* YScSb₂ [Pmmn]: DFT-HSE06 D(E) averaged from about 0.2 eV below to about 0.2 eV above EF 0.093 states/eV per atom
* Sc₅SbSe₅, (100) slab, ca. 12 Å thick, in the ordered crystal's own setting, outermost Sc sites occupied by In: DFT-r2SCAN D(E) averaged from about 0.2 eV below to about 0.2 eV above EF 0.159 states/eV per atom
* ScAuIn [P-62m], (10-10) surface, 17.6 Å film: DFT-r2SCAN D(E) averaged from about 0.2 eV below to about 0.2 eV above EF 0.510 states/eV per atom
* ZrAgAl [P6̄2m], (101̄0) slab, 17.6 Å slab: DFT-r2SCAN D(E) averaged from about 0.2 eV below to about 0.2 eV above EF 0.659 states/eV per atom
* Cr₄Al, (110) slab, parent-cubic {310} orientation, thickness of about 9 Å, with replacement of the outermost chromium by manganese: DFT-r2SCAN (remark: doubtful) D(E) averaged from about 0.2 eV below to about 0.2 eV above EF 0.551 states/eV per atom, DOS spin polarization near EF 5.16 %, largest local spin magnetic moment μ_spin 3.676 μB
* IrZn2Ge [P63/mmc], (0001) surface, 8.2 Å film: DFT-HSE06 D(E) averaged from about 0.2 eV below to about 0.2 eV above EF 0.195 states/eV per atom
* BaIr₂BAs [I4mm], (100) slab, 6.0 Å slab: DFT-HSE06 (remark: doubtful) D(E) averaged from about 0.2 eV below to about 0.2 eV above EF 0.310 states/eV per atom
* AuAg [Imma], (001) slab, 10.1 Å slab: DFT-PBEsol (remark: doubtful) D(E) averaged from about 0.2 eV below to about 0.2 eV above EF 0.254 states/eV per atom
* YPd2ZnGa2 [P-3m1], (11-20) surface, 8.5 Å film: mBEEF (remark: doubtful) D(E) averaged from about 0.2 eV below to about 0.2 eV above EF 0.447 states/eV per atom
* Au₆In₂Sn [C2/m], (100) slab, 8.7 Å slab: BEEF-vdW (remark: doubtful) D(E) averaged from about 0.2 eV below to about 0.2 eV above EF 0.321 states/eV per atom
* TaSnPtS6 [Cm]: DFT-HSE06 D(E) averaged from about 0.2 eV below to about 0.2 eV above EF 0.303 states/eV per atom
* Ca₃AuIn₃Ge₂ [P6̄2m], (101̄0) slab, 19.0 Å slab: DFT-PBEsol D(E) averaged from about 0.2 eV below to about 0.2 eV above EF 0.310 states/eV per atom